First-principles data

Crystal & Space group & Functional & Result \\
\hline
Ga2 Ti6 Zn1 & C2/m & r²SCAN & unscreened free-electron (Drude) plasma energy 2.80 eV; smallest principal Drude plasma energy ħω_p 1.63 eV; lowest plasmon energy 16.38 eV; opaque-surface solar absorptance α$_{sol}$ 44 %; daylight transmittance of a 10 nm film 18 %; width of the hyperbolic frequency range 0.00 eV \\
ordered AgTe$_{0.5}$S$_{1.5}$ & C2/c & r²SCAN & Ag 4d PDOS per atom integrated over occupied states 9.8; band center ε_4d − E$_{F}$ of occupied Ag states -3.70 eV; Te 5s PDOS per atom integrated over occupied states 1.9; band center ε_5s − E$_{F}$ of occupied Te states -12.34 eV; Te 5p PDOS per atom integrated over occupied states 3.2; S 3p PDOS per atom integrated over occupied states 4.7 \\
Fe4 O12 P3 & Cc & r²SCAN+U & nearest-neighbour bond length d(P–O) 1.50 Å; nearest-neighbour bond length d(Fe–O) 1.91 Å \\
ScAlGe & Cmcm & r²SCAN & ρλ product along the least favorable axis 25.3 ×10⁻¹⁶ Ω m² \\
Ag3 Ga1 Mg1 Zn1 & P2$_{1}$/m & r²SCAN & nearest-neighbour bond length d(Ag–Ga) 2.69 Å; nearest-neighbour bond length d(Ag–Zn) 2.71 Å; nearest-neighbour bond length d(Mg–Ag) 2.82 Å \\
Mg1 Ru2 Si2 & I4/mmm & r²SCAN & interband part of Im ε(ω) at a photon energy of 0.5 eV 9.5; interband part of Im ε(ω) at a photon energy of 0.75 eV 11; interband part of Im ε(ω) at a photon energy of 1 eV 15; interband part of Im ε(ω) at a photon energy of 1.25 eV 27; interband part of Im ε(ω) at a photon energy of 1.5 eV 34; interband part of Im ε(ω) at a photon energy of 2 eV 21 \\
Ca1 Ga1 Pd1 Zn1 & R3m & r²SCAN & absolute value of eQV_zz/h at the palladium nucleus 168 MHz; Pd NQR frequency ν$_{NQR}$ (highest line) 50.3 MHz; V$_{zz}$ at the Zn nucleus 6.83 ×10²¹ V/m²; EFG asymmetry parameter η at the Zn site 0.00; absolute value of eQV_zz/h at the zinc nucleus 20.1 MHz; Zn NQR frequency ν$_{NQR}$ (highest line) 6.04 MHz \\
As1 Te1 Y1 & Pnma & HSE06 & computed electronic band gap E$_{g}$ with SOC included 0.00 eV \\